Computed values

Calculations on BeSr3O4 (R-3c) with r²SCAN yield a volume of 14.6 Å³ per atom.
Calculations on Mg2CuAl3 (R-3m) with r²SCAN yield a share of sunlight that a flat surface absorbs of 19 %, a plasmonic quality −ε1/ε2 at 555 nm of 1.05, a reflectance at 555 nm of 76 %, a transmittance of daylight through a film 10 nm thick of 15 %, a contrast of the reflectance between polarisations at 555 nm of 20 points and a ratio of the second-greatest to the greatest of the three principal plasma energies of 1.